| Formula | Space group | Method | Computed onset energy in excess of the band gap E_g [eV] | Direct absorption onset at α = 10 μm⁻¹ [eV] | Photovoltaic efficiency limit of a 0.5 μm film from direct optical transitions [%] |
|---|---|---|---|---|---|
| Sr2Sb2O2Te3 | C2/m | r2SCAN+rVV10 shifted to the HSE06 gap | 0.51 | 1.38 | 12.3 |